Simulation summary

Calculations on VIrSi<sub>2</sub> (Pmc2<sub>1</sub>, #26) with MACE-MPA-0 (machine-learned potential) yield a G<sub>H</sub> of 36.93 GPa, an aggregate Young's modulus Y (VRH) of 103.5 GPa, a polycrystalline Poisson's ratio ν (Hill average) of 0.401, a polycrystalline longitudinal sound velocity of 4.865 km/s, a transverse acoustic velocity v<sub>T</sub> in polycrystalline form of 1.980 km/s and an elastic-constant Debye temperature T<sub>D</sub> of 282.4 K.
Calculations on Sc3C2Cl (P-3m1) with PBEsol (remark: without LO-TO splitting) yield a maximum zone-center phonon frequency (no LO-TO splitting) of 617 cm⁻¹.
With PBE, we obtain for a 2D sheet of SnO (tin monoxide) an electron affinity χ of 2.22 eV.
Calculations on InB<sub>3</sub>N<sub>4</sub> (P-6m2, #187) with rev-vdW-DF2 yield a mean atomic volume of 12.1 Å³ per atom.